Simulation summary

## bare Mo(110) versus amorphous SiO2 with 4.1 OH per nm², initial uptake of bis(cyclopentadienyl)dihydridomolybdenum after the inhibitor aniline (100 Pa; a layer with a one-molecule gap in each cell wherever it stays), precursor at 10 Pa
transition-state theory on optB88-vdW//r2SCAN+rVV10 (no better than guessing on published processes) results
remark: r2SCAN+rVV10 missed its lab check on sticking probabilities; first steps on ideal surfaces, not a film's selectivity; one patch of a glass that a learned potential made; the slab has a lower form; this approach missed its lab check on selectivity; uptake on Mo(110) may be too high; uptake on SiO2 may be too high
base-10 logarithm of the uptake rate on Mo(110) relative to SiO2 at 350 °C: 3.4